Simulation summary

HfGeSi₄N₈ (Pm, No. 6), +2.25% uniaxial deformation along [010], cell otherwise fixed
functional: GFN1-xTB (tight binding)
calculated direct gap E_g,dir: 2.132 eV

HgMg₂SeTe₂ (P3m1, No. 156), +2.4% biaxial strain parallel to (0001)
functional: HSE06@PBE
calculated direct gap E_g,dir: 1.130 eV